1. cubic BTO (#221), -1.6% isotropic strain within the (001) plane: HSE06 calculated E_gap 3.17 eV [observed: unstrained BaTiO3 (Pm-3m): band gap = 3.41 eV (thermal gap from high-temperature equilibrium conductivity (above 600 C), conductivity minimum vs PO2)]
2. Hf2NbAl (Cmcm), -3% uniaxial strain along [001]: r2SCAN+SOC calculated E_gap 0.00 eV
3. SrP3 (#12), at p = 3 GPa: PBEsol calculated E_gap 0.00 eV
4. titanium disulfide, ultrathin sheet, biaxially strained in plane by +3%: GFN1-xTB (tight binding) calculated E_gap 0.53 eV